Calculated properties

Compound	Symmetry	Theory	Remark	Highest Γ-point phonon frequency [cm-1]
hexagonal intermetallic LaY	P-6m2	DFT (PBEsol)	without LO-TO splitting	98
WMoS2Se2	Pm	MACE-MPA-0+D3(BJ) (machine-learned potential)	without LO-TO splitting	415
monoclinic scandium aluminum indium nitride (Sc<sub>2</sub>AlIn<sub>3</sub>N<sub>6</sub>)	C2/m	PET-MAD-S 1.6 (machine-learned potential)	without LO-TO splitting	642
CaZrBi2	R-3m	PET-OMAD-S (machine-learned potential)	without LO-TO splitting	179
orthorhombic cadmium mercury telluride (Cd<sub>4</sub>HgTe<sub>5</sub>)	Imm2	PET-OMat-S (machine-learned potential)	without LO-TO splitting	143
Ag2CuAl2	C2/m	DFT (PBE)	without LO-TO splitting	278
TiMoC	P3m1	PET-OMAD-S (machine-learned potential)	without LO-TO splitting	672
orthorhombic potassium sodium chloride (K<sub>3</sub>Na<sub>2</sub>Cl<sub>5</sub>)	Immm	DFT (PBEsol)	without LO-TO splitting	203
hexagonal tantalum niobium nitride (TaNbN<sub>2</sub>)	P-6m2	PET-OMAD-S (machine-learned potential)	without LO-TO splitting	594
monoclinic titanium chromium sulfide (Ti<sub>3</sub>Cr<sub>3</sub>S)	Cm	PET-OMat-S (machine-learned potential)	without LO-TO splitting	440
trigonal scandium hafnium carbide (ScHf<sub>2</sub>C<sub>3</sub>)	P-3m1	SevenNet-0 (machine-learned potential)	without LO-TO splitting	705
monoclinic intermetallic IrCo<sub>6</sub>	C2/m	MACE-MPA-0 (machine-learned potential)	without LO-TO splitting	221
hexagonal Fe<sub>2</sub>AsI	P-6m2	MACE-MPA-0 (machine-learned potential)	without LO-TO splitting	216
NbW4	I4/mmm	DFT (PBEsol)	without LO-TO splitting	255
K5Cl3Br2	Immm	PET-OMat-S (machine-learned potential)	without LO-TO splitting	158
rhombohedral MoSeTe	R3m	SevenNet-0+D3(BJ) (machine-learned potential)	without LO-TO splitting	284
rhombohedral AlBAsSb	R3m	SevenNet-0 (machine-learned potential)	doubtful: it relaxed to a cell whose proportions differ from the given one's by over 8%; without LO-TO splitting	567
orthorhombic Pt<sub>2</sub>GeSi	Pmc2<sub>1</sub>	DFT (PBE)	without LO-TO splitting	370
RuCuAl4	I422	PET-OMat-S (machine-learned potential)	without LO-TO splitting	364
orthorhombic vanadium manganese boride (VMnB<sub>2</sub>)	Amm2	DFT (PBEsol)	without LO-TO splitting	814
orthorhombic titanium tantalum germanide (TiTaGe<sub>2</sub>)	Amm2	DFT-LDA	without LO-TO splitting	320
rhombohedral Al<sub>2</sub>NP	R3m	MACE-MPA-0 (machine-learned potential)	without LO-TO splitting	638
trigonal ordered ZnS<sub>0.25</sub>Se<sub>0.25</sub>Te<sub>0.5</sub>	P3m1, no. 156	Stillinger-Weber (force field)	without LO-TO splitting	414
orthorhombic SnSi<sub>2</sub>Ge<sub>3</sub>	Imm2	SevenNet-0 (machine-learned potential)	without LO-TO splitting	336
In5P3As2	R3m	DFT (PBEsol)	without LO-TO splitting	323
monoclinic intermetallic Ni<sub>3</sub>In<sub>2</sub>Bi<sub>2</sub>	C2/m	MACE-MPA-0 (machine-learned potential)	without LO-TO splitting	178
monoclinic In<sub>4</sub>Se<sub>3</sub>S	Pm	PBE+D3(BJ)	without LO-TO splitting	269
tetragonal WGeSi	I4mm	DFT (PBEsol)	without LO-TO splitting	375
trigonal SbPbAsO<sub>6</sub>	P312	MACE-MPA-0 (machine-learned potential)	without LO-TO splitting	656
monoclinic TaNbAsP	Pc	DFT (PBE)	without LO-TO splitting	369
orthorhombic CuAgAs2S2	Pmn2_1, #31	PET-OMat-S (machine-learned potential)	without LO-TO splitting	371
rhombohedral iron nickel arsenide (FeNiAs<sub>4</sub>)	R-3m	PET-OMat-S (machine-learned potential)	without LO-TO splitting	213